Simulation summary

melt-quenched amorphous InGaZnO4 (quench rate 270 K/ps), Ga atom (bonded to 5 O at 1.91 to 1.98 Å), defect-free, melt-quenched sample 5 by r2SCAN with semicore states (remark: such values missed their lab check; a learned potential made the glass) => gallium-71 quadrupolar coupling C_Q 22.3 MHz
amorphous Ga2O3 (a-Ga2O3), Ga atom (bonded to 5 O at 1.90 to 2.11 Å), defect-free, melt-quenched sample 4 by r2SCAN (remark: such values missed their lab check; a learned potential made the glass; the sign means little, as η is near 1) => gallium-71 quadrupolar coupling C_Q -19.3 MHz, electric field gradient asymmetry parameter 1
amorphous indium gallium zinc oxide with an atomic ratio of In:Ga:Zn = 1:4:1, Ga atom (bonded to 4 O at 1.83 to 1.87 Å) (the 4th highest in coupling of 4 such), defect-free, melt-quenched sample 1 by r2SCAN with semicore states (remark: such values missed their lab check; a learned potential made the glass) => gallium-71 quadrupolar coupling C_Q -16.3 MHz
amorphous In-Ga-Zn oxide (In:Ga:Zn = 1:2:1), Ga atom (bonded to 4 O at 1.84 to 1.90 Å), defect-free, quenched sample 3 by r2SCAN with semicore states (remark: such values missed their lab check; a learned potential made the glass) => gallium-71 quadrupolar coupling C_Q 20.5 MHz